Simulation summary

TiHfO4 [No. 65] | LDA | hole effective mass mh* harmonically averaged over directions: 1.974 m₀
InAlN2 [No. 156], +3.6% shear strain between [1-100] and [0001] | PBE+D3 | hole effective mass mh* harmonically averaged over directions: 0.497 m₀
Mg4Al6O12S [No. 217], on the lattice of Cd4Al6O12S | PBE (remark: doubtful) | hole effective mass mh* harmonically averaged over directions: 7.888 m₀
SnGeTi2O8 [No. 143], at 1.5 GPa | PBEsol (remark: doubtful) | hole effective mass mh* harmonically averaged over directions: 3.240 m₀